| crystal | case | method | remark | log10(net TOF / s⁻¹) at 150 °C, without competing reactions | log10(net TOF / s⁻¹) at 250 °C, without competing reactions | log10(net TOF / s⁻¹) at 350 °C, without competing reactions |
|---|---|---|---|---|---|---|
| (110)-oriented W with a (2×1) superstructure of O in threefold hollows (one O per two surface W atoms) | reaction Ru(EtCp)2 → C14H17Ru* + H* (by C-H scission, on the surface's metal atoms; Ru(EtCp)2 = bis(ethylcyclopentadienyl)ruthenium) at a full inhibitor layer of aniline (bound by aniline → C6H6N* + ½ H2; 3.5 per nm²), less one molecule per cell,, 1.70 nm² slab cell, gas phase at 10 Pa | transition-state theory on optB88-vdW//r2SCAN+rVV10 | not checked against measurements; assumes that the H is carried off; with estimated vibrations | -2.2 | -1.1 | -1.0 |